With GGA-PBEsol, we obtain for ScAuO$_2$ (R$\bar{3}$m) a volume of 13.6 Å^3/atom.
With r²SCAN, we obtain for HfSn2GeO8 (Cmm2) a volume of 11.5 Å^3/atom.